When the (010) surface of Ge6TeSe5 in Cm (17.8 Å film) is calculated with GGA-PBEsol, the specific surface energy is 0.35 J/m².

When the (100) surface of CoFe3Mn in Imm2 (6.0 Å film) is calculated with DFT-LDA (remark: doubtful), the near-Fermi-level density of states (DOS, window half-width ≈ 0.2 eV) is 1.738 states/eV per atom, the DOS spin polarization near E_F is -4.07 % and the maximum local spin moment is 2.876 Bohr magnetons.

We ran r2SCAN+rVV10 on a neutral Ca vacancy (V_Ca) in Al5NiPdCa in Imm2 (32-atom cell) and found that its near-Fermi-level density of states (DOS, window half-width ≈ 0.4 eV) is 0.374 states/eV per atom.

When Fr2NiCl6 in Fm-3m is calculated with GGA-PBEsol, the incompressibility is 11 GPa.